Calculated properties

| Crystal | Symmetry | Case | Method | Remark | Result | measured |
|---|---|---|---|---|---|---|
| Ga3AlSeTe2S3 | Cm | - | BEEF-vdW | doubtful: it includes the strain energy of another functional's geometry | energy relative to the composition-weighted average of Ga3AlSeTe5 and Ga3AlSeS5 in their Cm forms 44.24 meV atom⁻¹ | - |
| hexagonal AlNiZr | P6_3/mmc | - | EAM (force field) | - | mean atomic volume 16.7 Å3/atom | - |
| ScIr2Ga | Fm-3m | +1% biaxial strain in the (110) plane | PBEsol | - | mean atomic volume 15.0 Å3/atom | - |
| trigonal Al2InAsSb2 | P3m1 | - | HSE06 | - | calculated direct band gap 0.418 eV | - |
| Zn2Al | Cmmm | - | HSE06 | - | mean atomic volume 15.8 Å3/atom | - |
| orthorhombic CuHf2B2 | Cmmm | - | r2SCAN | - | bulk resistivity at room temperature 20.2 micro-ohm cm | - |
| triclinic BeMgCsCl5 | P1 | - | HSE06 | - | lattice parameter b 6.083 Å; c lattice constant 7.997 Å; volumetric mass density 2.311 g/cm3; ⟨d_NN⟩ 2.282 Å | - |
| hexagonal Ag5Pt | P-62m | - | EAM (force field) | - | mean atomic volume 16.3 Å3/atom | - |
| orthorhombic PbGeSiN4 | Imma | - | PBEsol | - | lowest Γ-point phonon frequency excluding acoustic modes (imaginary reported as negative) 40.90 cm⁻¹; average lattice thermal conductivity of the isotopically pure crystal at 300 K 6.823 W m⁻¹ K⁻¹ | - |
| trigonal In4N3As | P3m1 | - | r2SCAN | - | mean atomic volume 18.3 Å3/atom | - |
| CsCl-type cobalt monosilicide | - | -1.5% (001) biaxial strain | WC | - | density of electronic states g(E) within roughly 0.2 eV on either side of the Fermi level 0.783 states/eV per atom; mean Fermi speed 2.911 10⁵ m/s; spin polarisation near the Fermi level -46.19 %; largest single-site spin moment (m_max) 0.481 μ_B | - |
| tetragonal Zn6CuMn | P4/mmm | +2% (001) biaxial strain | r2SCAN | - | magnetic moment per atom 0.43 μB/atom | - |
| GaAl5P6 | P-4m2 | at 3 GPa | PET-OMat-S (machine-learned potential) | - | mean atomic volume 20.2 Å3/atom | - |
| MgAgNiAl | F-43m | - | HSE06 | - | mean atomic volume 14.8 Å3/atom | - |
| tetragonal Rh3Ta2Y | P4/mmm | - | r2SCAN+SOC | - | mean atomic volume 17.6 Å3/atom | - |
| rhombohedral Al4Pt2Ru | R-3m | -2% uniaxial deformation along [0001] | r2SCAN | - | mean atomic volume 14.9 Å3/atom | - |
| monoclinic Bi4Se4IBr2Cl | Cm | - | SevenNet-l3i5+D3(BJ) (machine-learned potential) | - | bulk modulus K 20 GPa | - |
| monoclinic Tl2Li3Br5 | C2/m | - | HSEsol | - | calculated electronic band gap 3.76 eV | - |
| ZnTl2SnSb4 | I-42m | - | PBEsol | without LO-TO splitting | highest Γ-point phonon frequency 182 cm⁻¹ | - |
| tetragonal ordered Mg0.5Zn0.5La | P4/mmm | - | vdW-DF2 | - | lowest Γ-point phonon frequency excluding acoustic modes (imaginary reported as negative) 67.05 cm⁻¹ | - |
| monoclinic Sr3Li4Ge2N6 | C2/m | - | HSE06 | - | formation energy per atom -0.60 eV/atom | - |
| Cr3Si-type PtV3 | - | -1.5% uniaxial deformation along [110] | PBEsol | - | calculated electronic band gap 0.00 eV | unstrained PtV3 (A15, Pm-3n): band gap = 0 eV (a metal, no gap) |
| triclinic Ga3AlZn4P4O4 | P1 | - | r2SCAN | - | hole eff. mass (directional harmonic avg.) 1.011 mₑ; maximum zone-centre vibrational frequency of the computational cell 640.7 cm⁻¹; energy relative to the composition-weighted average of ZnGaPO and ZnAlPO in their Pca21 forms 0.153 meV atom⁻¹ | - |
| orthorhombic CdHg4Se2Te3 | Imm2 | -0.5% (010) biaxial strain | PBEsol | without LO-TO splitting | highest Γ-point phonon frequency 174 cm⁻¹ | - |